{"formula": "AlAgRuTa", "sg": "F4̄3m, no. 216", "xc": "PET-OMAD-S (machine-learned potential)", "enthalpy of formation [eV per atom]": -0.11}
{"formula": "HfGeZr₂O₈", "sg": "P4̄2m, no. 111", "xc": "PBE", "enthalpy of formation [eV per atom]": -3.03}
{"formula": "TaSbO₅", "sg": "Cmcm, no. 63", "xc": "PBEsol", "enthalpy of formation [eV per atom]": -1.88}
{"formula": "HfTi₂CN₂", "sg": "I4/mmm, no. 139", "xc": "r²SCAN+D3(BJ)", "enthalpy of formation [eV per atom]": -1.67}
{"formula": "Zn₂RuTa", "sg": "Fm3̄m, no. 225", "xc": "MACE-MPA-0 (machine-learned potential)", "enthalpy of formation [eV per atom]": 0.10}
{"formula": "TiZrHf₂N₄", "sg": "Cm, no. 8", "xc": "rSCAN", "remark": "doubtful: it includes the strain energy of another functional's geometry", "enthalpy of formation [eV per atom]": -1.99}
{"formula": "Al₄ZnCdO₈", "sg": "F4̄3m, no. 216", "xc": "PBE", "remark": "doubtful: it includes the strain energy of another functional's geometry", "enthalpy of formation [eV per atom]": -2.46}
{"formula": "Al₂NP", "sg": "P3m1, no. 156", "xc": "SevenNet-l3i5 (machine-learned potential)", "remark": "doubtful: it includes the strain energy of another functional's geometry", "enthalpy of formation [eV per atom]": -0.56}
{"formula": "ScGaBN₃", "sg": "P3m1, no. 156", "xc": "MACE-MPA-0 (machine-learned potential)", "enthalpy of formation [eV per atom]": -0.67}
{"formula": "PtPd3Si4", "sg": "P4mm", "xc": "SevenNet-l3i5 (machine-learned potential)", "enthalpy of formation [eV per atom]": -0.49}
{"formula": "hafnium silicate", "sg": "P2, no. 3", "xc": "PBEsol", "enthalpy of formation [eV per atom]": -3.03, "experiment": "HfSiO4 (hafnon (zircon structure), I41/amd): formation enthalpy = -2050.6 kJ/mol (298 K, drop solution calorimetry)"}
{"formula": "GeHgTe₂", "sg": "R3̄m, no. 166", "xc": "PBE", "enthalpy of formation [eV per atom]": -0.05}